First-principles data

Calculations on a freestanding 1.73-nm-thick (100)-oriented thin film of Ir (iridium) (Fm-3m, cubic) (9 monolayers, 300 K, transport along [001]) with RPBE on rescaled r2SCAN geometries (remark: not checked against measurements) yield a ballistic conductance per width (Fermi level shifted by -0.2 eV) of 37.0 G₀/nm, a ballistic conductance per width (Fermi level shifted by -0.1 eV) of 35.5 G₀/nm, a ballistic conductance per width (Fermi level shifted by +0.1 eV) of 39.8 G₀/nm and a ballistic conductance per width (Fermi level shifted by +0.2 eV) of 40.7 G₀/nm. Calculations on a freestanding 2.39-nm-thick (0001)-oriented thin film of MoP (molybdenum phosphide) (P-6m2, hexagonal) (15-atomic-layer slab, Mo termination on both surfaces, 300 K, current ∥ [1-100]) with DFT-r2SCAN (remark: not checked against measurements) yield a ballistic conductance per width of 18.1 G₀/nm, a ballistic conductance per cross-sectional area of 0.590 ×10¹⁵ S/m², a ratio to the bulk's ballistic conductance per area of 0.993 and a ratio to the bulk's conductivity (at the same constant relaxation time) of 0.660.